{"compound": "Al2Mg2Se5", "space_group": "P-3m1, trigonal", "method": "HSE06+D3", "computed electronic band gap [eV]": 2.21}
{"compound": "BrInSe", "space_group": "P3m1, trigonal", "method": "PBEsol+D3(BJ)", "remark": "doubtful: it includes the strain energy of another functional's geometry", "relative energy vs. the P63mc polymorph [meV/atom]": 0.46}
{"compound": "AsB3P3Sb", "space_group": "Cm, monoclinic", "system": "on the lattice of AlB3P3As", "method": "r2SCAN", "N(E) within ~0.2 eV of EF [states/eV per atom]": 0.159}
{"compound": "Ge2NbSi2Ti", "space_group": "C2, monoclinic", "method": "r2SCAN", "V/N [Å3/atom]": 15.1}
{"compound": "SrMg5Pb2O", "space_group": "Cm", "method": "PBEsol", "heat of formation [eV/atom]": -0.62}
{"compound": "Al2Mg2S3Te2", "space_group": "P-3m1, trigonal", "method": "r2SCAN+D3(BJ)", "heat of formation [eV/atom]": -1.19}
{"compound": "Nb6Cr5Ni", "space_group": "Immm", "system": "on the lattice of Nb6Mo5Ni", "method": "r2SCAN", "bulk modulus K [GPa]": 129}
{"compound": "AsS2SnY4", "space_group": "P2/m, monoclinic", "method": "r2SCAN", "computed electronic band gap [eV]": 0.00}
{"compound": "C22H24S2", "space_group": "P-1", "system": "at 2 GPa", "method": "HSEsol", "remark": "doubtful", "hole conductivity effective mass (directional harmonic mean) [m0]": 2.100}
{"compound": "SSe7Sn3Ta", "space_group": "P3m1, trigonal", "system": "+1% biaxial strain in the (0001) plane, other dimensions held", "method": "HSE06+D3(BJ)", "N(E) within ~0.4 eV of EF [states/eV per atom]": 0.165, "strain energy [meV/atom]": 2.396, "avg. in-plane stress (+ = tension) [GPa]": 1.613}
{"compound": "As2CoRh", "space_group": "P-3m1, trigonal", "method": "RPA@r2SCAN", "heat of formation [eV/atom]": -0.31}
{"compound": "Cu3Ni2Pd2Ti", "space_group": "P4mm, tetragonal", "method": "r2SCAN", "N(E) within ~0.2 eV of EF [states/eV per atom]": 0.285}